DFT results

Q: What does HSE06 give for B₄Co₄MnNi₃ (Amm2, No. 38)?
A: The enthalpy of formation is -0.21 eV/atom.

Task: estimate the PBEsol result for Cu₃Se₂TaTe₂ (Cmm2, No. 35).
Answer: modulus of rigidity (Hill average) 24.38 GPa, E_Hill 60.35 GPa, ν (Hill average) 0.238, longitudinal wave speed c_L in a polycrystal 3.205 km/s and polycrystalline transverse sound velocity 1.880 km/s

Q: What does DD-RSH-CAM give for ordered Sn₀.₈Ge₀.₂Se (I4, No. 79)?
A: The calculated minimum direct band gap is 0.542 eV.

Q: What does PBEsol+D3 give for BrO₄P₃ (P4/mmm, No. 123)?
A: The enthalpy of formation is -0.93 eV/atom.

Task: estimate the v2-sregTM result for AlCo₂Sc (Fm-3m, No. 225) (on the lattice of ScCo2Sn).
Answer: calculated band-gap energy 0.00 eV

Q: What does HSE06 give for ordered In₀.₂Al₀.₄Ga₀.₄As (Imm2, No. 44)?
A: The mass per unit volume is 4.737 g cm⁻³, the avg. NN distance r_NN is 2.475 angstrom, the a-axis lattice constant is 4.074 angstrom, the b-axis length is 20.41 angstrom, the unit-cell edge length c is 5.759 angstrom and the average bond length from Ga to its 4 closest atoms is 2.473 angstrom.

Q: What does MACE-MPA-0 (machine-learned potential) give for AuCrO₂ (Cmcm, No. 63)?
A: The bulk modulus B is 129 GPa.

Q: What does r2SCAN give for Ca₂SSe₂Sn (Imm2, No. 44) (+2.25% biaxial strain in the (001) plane, other dimensions held)?
A: The calculated minimum direct band gap is 1.649 eV.

Q: What does PBEsol give for Cs₂F₅Mo (P4/mmm, No. 123) (-1.5% biaxial strain in the (001) plane) (remark: not the ground state; without LO-TO splitting)?
A: The ω_max(Γ) is 505 cm⁻¹.

Task: estimate the PET-OMat-S (machine-learned potential) result for Mg3CdO4 (Cmmm).
Answer: modulus of rigidity (Hill average) 84.41 GPa, E_Hill 211.8 GPa, ν (Hill average) 0.255, longitudinal wave speed c_L in a polycrystal 7.299 km/s, polycrystalline transverse sound velocity 4.188 km/s and Θ_D (elastic) 627.5 K

Q: What does r²SCAN+D3(BJ) give for MoP₂ (C2/m, No. 12) (-3% biaxial strain in the (001) plane)?
A: The elastic strain energy is 32.75 meV/atom and the mean in-plane normal stress in the tension-positive convention is -12.85 GPa.

Q: What does PBEsol give for K2AsF5 (I4mm)?
A: The cell volume per atom is 17.1 Å^3/atom.